DFT results

Pd5Y2Ca3 (space group P4/mmm) was studied in r2SCAN meta-GGA, where its V/N equals 21.6 A^3/atom.

Lu3InTe5 (space group P21/m) was studied in r2SCAN+rVV10, where its V/N equals 32.9 A^3/atom.

Within r2SCAN+rVV10, Re4Li4O7SF16 (space group Pm) is found to have a V/N of 12.5 A^3/atom.

Within r2SCAN meta-GGA, Mg15Os6As2H36 (space group Imm2) is found to have a V/N of 9.6 A^3/atom.

Within r2SCAN meta-GGA, PbPt2La2 (space group P4/mbm) is found to have a V/N of 25.3 A^3/atom.

Within r2SCAN meta-GGA, Sm2SrS2F4 (space group P4/nmm) is found to have a V/N of 17.7 A^3/atom.

Within r2SCAN meta-GGA, CH2O2 (space group Pna21) is found to have a V/N of 9.8 A^3/atom.

CeZrRe3Os (space group P-3m1) was studied in DFT (PBE), where its V/N equals 18.2 A^3/atom.